When tetragonal Co1 Mg1 Mn1 Pt1 (P-42m) (+2% biaxial strain in the (100) plane) is calculated with r²SCAN+rVV10, the D(E) averaged from about 0.4 eV below to about 0.4 eV above EF is 0.632 states/eV per atom, the spin polarization near the Fermi level is -40.36 % and the highest spin moment of any atom is 3.769 μ_B.

We ran DFT-LDA on tetragonal ordered PbSe0.5S0.5 (P4/mmm) (+1.5% biaxial strain in the (001) plane) and found that its elastic strain energy is 5.751 meV per atom and its half-trace of the in-plane stress tensor (compression negative) is 2.276 GPa.

We ran DFT-LDA on hexagonal Fe2 Ge1 La1 (P6_3/mmc) and found that its D(E) averaged from about 0.2 eV below to about 0.2 eV above EF is 0.689 states/eV per atom, its spin polarization near the Fermi level is 1.12 %, its highest spin moment of any atom is 1.223 μ_B, its spin-orbit-induced magnetic anisotropy energy (positive for an easy axis) is 0.043 meV per atom, its magnetocrystalline anisotropy energy density (positive for an easy axis) is 0.385 MJ/m³ and its orbital moment m_orb of the most strongly magnetic element is 0.020 μ_B.

When orthorhombic Fe1 La1 O3 (Imma) (-0.8% biaxial strain in the (001) plane) is calculated with SevenNet-l3i5 (machine-learned potential), the elastic strain energy is 1.256 meV per atom and the half-trace of the in-plane stress tensor (compression negative) is -2.006 GPa.

When monoclinic Al5 Cu4 Rh1 (C2/m) is calculated with MACE-MPA-0 (machine-learned potential), the formation energy per atom is -0.38 eV/atom.

When tetragonal Cl5 S1 Tl2 V1 (I4mm) is calculated with PET-MAD-S 1.6 (machine-learned potential) (remark: without LO-TO splitting), the highest Γ-point phonon frequency is 526 cm-1.

We ran r2SCAN meta-GGA on cubic P4 Pb3 (P-43m) and found that its theoretical density is 6.403 g/cm³, its mean nearest-neighbour distance is 2.645 Å, its length of lattice vector a is 5.782 Å and its average of the 4 shortest interatomic distances from the Pb site is 2.645 Å.

We ran DFT (PBEsol) on Ba2SH2 (I4/mmm) and found that its second-order elastic constant C33 is 77.38 GPa, its second-order elastic constant C44 is 12.89 GPa, its median photon energy hν for optical transitions is 5.706 eV, its Poisson's ratio (Voigt–Reuss–Hill average) is 0.305, its speed of sound (longitudinal, polycrystalline) is 3.730 km/s and its polycrystalline transverse sound velocity is 1.977 km/s.

When tetragonal Be1 Mn1 O2 (I-42d) (on the lattice of BeMgO2) is calculated with r2SCAN meta-GGA, the isotropic shear modulus μ (Hill approximation) is 63.77 GPa, the modulus of elasticity (Hill average) is 173.8 GPa, the second-order elastic constant C11 is 303.8 GPa, the second-order elastic constant C12 is 192.2 GPa, the second-order elastic constant C13 is 186.8 GPa and the second-order elastic constant C33 is 214.5 GPa.

We ran r2SCAN meta-GGA on orthorhombic Cl4 Cu2 Mg1 (Aem2) (at 2 GPa) (remark: doubtful: this method may have relaxed the cell to another structure than the given one) and found that its computed electronic band gap is 1.82 eV.

When triclinic C7H7FO4 (P-1) is calculated with rVV10, the electron effective mass m* is 3.92 m_0.

We ran DFT-LDA on NiAs-type MgTe (P6_3/mmc) (+2% uniaxial strain along [11-20]) and found that its electron effective mass m* is 0.28 m_0.

When tetragonal Mo8 Ni1 (I4/mmm) is calculated with r2SCAN meta-GGA, the second-order elastic constant C33 is 411.6 GPa, the second-order elastic constant C44 is 79.15 GPa, the Poisson's ratio (Voigt–Reuss–Hill average) is 0.351, the speed of sound (longitudinal, polycrystalline) is 6.105 km/s, the polycrystalline transverse sound velocity is 2.927 km/s and the elastic Debye temperature θD is 395.9 K.

We ran r2SCAN meta-GGA on orthorhombic Au4 Br8 Cd1 Hg1 (Amm2) (remark: doubtful) and found that its orientationally averaged effective hole mass (harmonic average) is 2.116 m_0.

We ran HISS on tetragonal Bi2 Cl1 La1 O4 (P4/mmm) (+1% biaxial strain in the (001) plane) and found that its electron effective mass m* is 0.31 m_0.

When orthorhombic Ag2 In1 Sr12 Tl1 (Cmmm) is calculated with r2SCAN meta-GGA, the theoretical density is 3.777 g/cm³, the mean nearest-neighbour distance is 3.601 Å, the length of lattice vector a is 8.121 Å, the lattice parameter b is 21.14 Å, the unit-cell edge length c is 8.125 Å and the average of the 8 shortest interatomic distances from the Tl site is 3.446 Å.